{"formula": "CH3CH2OH adsorbed on Ru(0001) precovered with 0.6 cymene per nm²", "case": "1.59 nm² cell, cymene: p-cymene", "xc": "RPBE//rev-vdW-DF2", "remark": "the same calculation in rev-vdW-DF2 missed its lab check on clean surfaces; the clean surface's cell may differ in width", "adsorption energy relative to that on the clean surface (positive = destabilized) [eV]": 0.11}
{"formula": "bare Al(111) surface", "case": "ordered monolayer of the alcohol C10H5F17O (R-OH → RO* + ½ H2, R = 1H,1H,2H,2H-perfluorodecyl), grafting density 2.9 molecules/nm², 1 per simulation cell", "xc": "r2SCAN+rVV10 on rev-vdW-DF2 geometries", "remark": "not checked against measurements; a thicker slab binds a little more weakly", "average reaction energy per adsorbate (uncoated surface and gas as reference, negative = favourable) [eV]": -1.77}